DFT results

According to r²SCAN, rhombohedral lithium niobate (R3c, #161) (LiNbO3-type, uniaxial tension along [2-1-13], other stress components relaxed) has a distance between the Nb-O neighbours that the load stretches most (at 10% tensile strain) of 2.595 Å.